Calculated properties

| compound | space group | method | remark | highest-frequency Γ mode without LO–TO splitting [1/cm] |
|---|---|---|---|---|
| SeTi₃ | Cmcm | r2SCAN meta-GGA | without LO-TO splitting | 300 |